{"formula": "C8H6ClN2S2", "sg": "P21", "xc": "r2SCAN+rVV10", "energy of formation [eV/atom]": 0.03}
{"formula": "Mo2Ni3Si", "sg": "P63/mmc", "xc": "r²SCAN", "energy of formation [eV/atom]": -0.34}